Simulation summary

According to LAK on r2SCAN geometries, an O atom (neighbours Ga at 1.87 Å (which has 4 O), Ga at 1.95 Å (5 O), In at 2.14 Å (5 O); 2.82 Å from the defect) at an O vacancy (charge +1; the missing O was bonded to 2 In and 1 Zn; nearest metals In at 2.0 Å, In at 2.1 Å, Zn at 2.1 Å, Ga at 2.9 Å and Zn at 3.4 Å) in a-InGaZnO<sub>4</sub> model prepared by cooling at 3 K/ps (remark: a learned potential made the glass; this form is never the stable one in HSE06) has a N<sub>s</sub>↑ − N<sub>s</sub>↓ in the atom's PAW sphere of 0.009 electrons and a n<sub>p</sub>↑ − n<sub>p</sub>↓ within the atomic PAW sphere of 0.075 electrons.